Simulation summary

- LiAuP2 [C2/m]: r²SCAN E_form -0.41 eV/atom
- Rh2Ni3 [Immm]: HSE (remark: doubtful: the cell isn't fully relaxed) E_form -0.09 eV/atom
- TiCoAg [I4mm]: r²SCAN E_form 0.01 eV/atom
- HfNbTa2C4 [P2/m]: rSCAN (remark: doubtful: it includes the strain energy of another functional's geometry) E_form -0.85 eV/atom
- Cs2KNaOAt2 [Immm]: r²SCAN E_form -1.51 eV/atom
- WTa3Se4Te4 [P3m1]: r²SCAN+rVV10 E_form -0.52 eV/atom
- Nb5Pd [Cmmm]: HSE E_form -0.13 eV/atom
- K2Sb2STe2Se [P1]: MS-B86bl E_form -0.61 eV/atom
- Sc2GaZr3N6 [C2/m]: rSCAN (remark: doubtful: it includes the strain energy of another functional's geometry) E_form -1.73 eV/atom
- Hf2MnPd [Fm-3m]: GGA-PBEsol E_form -0.37 eV/atom
- AgIn3P2Se2 [P-4m2]: OFR2 E_form -0.38 eV/atom
- InGa3P2Sb2 [R3m]: GGA-PBEsol E_form -0.12 eV/atom
- indium monotelluride (InTe) [R-3m]: rev-vdW-DF2 E_form -0.32 eV/atom [expt.: InTe (I4/mcm): formation enthalpy -17.2 kcal/mol (298 K)]
- KSr4 [R-3m]: HSE E_form 0.08 eV/atom
- In3AlSb3As [Cm]: AM05 (remark: doubtful: it includes the strain energy of another functional's geometry) E_form -0.12 eV/atom
- RhCu2Al [P4/mmm]: GGA-PBEsol E_form -0.44 eV/atom